- HgAgSBr [Pmma]: HSE06+D3 computed band gap 2.47 eV
- Be11CP6 [P1]: r2SCAN+rVV10 computed band gap 1.08 eV
- AlGaOs [Fdd2]: DFT (PBE) computed band gap 0.63 eV
- ordered Mg$_{0.5}$Zn$_{0.5}$Te [P$\bar{4}$m2]: HSEsol computed band gap 2.58 eV
- CoLiK$_{2}$Cl$_{6}$ [C2/m]: hybrid DFT (HSE06) computed band gap 3.33 eV
- LuSr$_{2}$SbO$_{6}$ [Fm$\bar{3}$m]: r2SCANh computed band gap 5.45 eV
- K2PdBr5 [P4/m]: DFT (r2SCAN) computed band gap 0.19 eV
- Pt$_{3}$Tl$_{2}$Se$_{2}$S$_{2}$ [P2/m]: r2SCAN+rVV10 computed band gap 0.40 eV
- β-Cu$_{2}$BaS$_{2}$: hybrid DFT (HSE06) computed band gap 1.45 eV; vs observed: Cu2BaS2 (phase not stated): band gap = 2.3 eV
- Cu$_{3}$TbS$_{3}$ [R$\bar{3}$]: hybrid DFT (HSE06) (remark: 4f levels left out) computed band gap 2.29 eV; vs observed: Cu3TbS3 (trigonal, P-3): band gap = 1.62 eV (conductivity)
- Hg3AsSeI [P3]: hybrid DFT (HSE06) computed band gap 2.19 eV
- Mg$_{2}$Lu$_{2}$Cs$_{3}$Cl$_{13}$ [C2]: r2SCAN+rVV10 computed band gap 5.58 eV